* monoclinic Au2Bi2Sn (P2_1/m): LDA D(E) averaged from about 0.2 eV below to about 0.2 eV above EF 0.385 states/eV per atom
* (110) tetragonal FeMn4Ni4Pt surface (P4/m), 9.4 Å film: r2SCAN D(E) averaged from about 0.2 eV below to about 0.2 eV above EF 0.387 states/eV per atom, spin polarization near EF -22.74 %, largest single-site spin moment (m_max) 4.216 μ_B
* (101) tetragonal Nb2Pt surface (I4/mcm), 6.0 Å film: HISS D(E) averaged from about 0.2 eV below to about 0.2 eV above EF 0.791 states/eV per atom
* (100) tetragonal AgAl surface (P4/mmm), 12.8 Å film: SOGGA D(E) averaged from about 0.2 eV below to about 0.2 eV above EF 0.335 states/eV per atom
* (001) tetragonal CoRh8 surface (I4/mmm), 7.5 Å film: LDA (remark: not the ground state) D(E) averaged from about 0.2 eV below to about 0.2 eV above EF 1.875 states/eV per atom, spin polarization near EF -2.10 %, largest single-site spin moment (m_max) 1.608 μ_B
* (11-20) rhombohedral Mo2V3 surface (R-3m), 6.3 Å film: r2SCAN D(E) averaged from about 0.2 eV below to about 0.2 eV above EF 1.258 states/eV per atom
* (100) α-BW surface, 4.7 Å film: HSEsol D(E) averaged from about 0.2 eV below to about 0.2 eV above EF 0.389 states/eV per atom
* (100) tetragonal Ni2PdTi2 surface (P4/mbm), 6.7 Å film: TM D(E) averaged from about 0.2 eV below to about 0.2 eV above EF 1.000 states/eV per atom
* (110) orthorhombic Au2Nb2Rh surface (Immm), 9.3 Å film: MS-PBEl D(E) averaged from about 0.2 eV below to about 0.2 eV above EF 0.833 states/eV per atom
* (001) monoclinic Ni3Ru4 surface (C2/m), 15.2 Å film: PBEsol D(E) averaged from about 0.2 eV below to about 0.2 eV above EF 1.170 states/eV per atom
* (100) tetragonal Ga5Mn2 surface (P4/mbm), 4.3 Å film: r²SCAN+rVV10 D(E) averaged from about 0.2 eV below to about 0.2 eV above EF 0.510 states/eV per atom, largest single-site spin moment (m_max) 3.837 μ_B
* monoclinic C3Hf2Mo2 (C2/m): PBEsol D(E) averaged from about 0.2 eV below to about 0.2 eV above EF 0.412 states/eV per atom